At the ωB97M(2)//PBE0-D3(BJ) level, the gas-phase reaction Si(CH3)3(OCH(CH2N(CH3)2)(CH3)) → Si(CH3)3(OCH(CH2NCH3)(CH3)) + CH3 (remark: not checked against measurements) shows a reaction enthalpy at 298 K of 330.2 kJ/mol.
According to PBE0-D3(BJ), the gas-phase reaction Be(OiPr)2 → Be(OH)(OiPr) + propene (remark: not checked against measurements) has a reaction enthalpy at 298 K of 65.8 kJ/mol and a reaction entropy at 298 K and 1 bar of 180 J/(mol K).
According to r2SCAN-D4//PBE0-D3(BJ), the gas-phase reaction (CH3)3CNH2 → CH3C(CH3)NH2 + CH3 has a reaction enthalpy at 298 K of 301.3 kJ/mol.
At the CCSD(T)//PBE0-D3(BJ) level, the gas-phase reaction Si(CH3)3(OH) → Si(CH2)(CH3)2(OH) + H (remark: not checked against measurements) shows a reaction enthalpy at 298 K of 421.8 kJ/mol.